{"compound": "PtCo5Pd2", "space_group": "P3m1", "method": "MACE-MPA-0 (machine-learned potential)", "single-crystal elastic constant C44 [GPa]": 42.46}